First-principles data

ordered Sn0.25Si0.25Ge0.5 (P1), neutral Sn-on-Si antisite (site 4 of 4), periodic cell with 32 atoms; DFT (r2SCAN); mean outward shift of the defect site's first shell of neighbours 0.161 Å; largest shift of a host atom 0.213 Å
MnCd6 (Cmcm); DFT-PBEsol; net magnetic moment 0.5 μB/atom
Fe4CoAl5 (P4/mmm), Au atom occupying a Co lattice site, sublattice concentration 1/4; BEEF-vdW; density of states within about 0.4 eV of the Fermi level 0.936 states/eV per atom; spin polarisation near the Fermi level -50.58 %; largest spin moment on one atom 1.169 μB
SrCaHgAs2 (110) (Cmc21), slab thickness = 12.7 Å; hybrid DFT (HSE06); ionization energy 3.4 eV